Computed values

## Ga₅AlIn₂P₆Sb₂ (space group Pm, No. 6)
PBEsol+D3(BJ) results
remark: doubtful: it includes the strain energy of another functional's geometry
formation energy per atom: -0.17 eV atom⁻¹

## sodium lead rhodium hydride (NaPbRhH₆) (space group F4̄3m, No. 216)
SCAN results
formation energy per atom: -0.15 eV atom⁻¹

## Mg₂SiO₄ (dimagnesium silicate) (space group P3̄m1, No. 164)
vdW-DF2 results
remark: doubtful: it includes the strain energy of another functional's geometry
formation energy per atom: -3.00 eV atom⁻¹
experiment: Mg2SiO4 (Pnma): formation enthalpy -2176.9 kJ/mol (single crystal, 298.15 K, HF solution calorimetry)

## TaLaN₂O (space group Fmmm, No. 69), C2/m starting geometry
PBEsol results
formation energy per atom: -2.08 eV atom⁻¹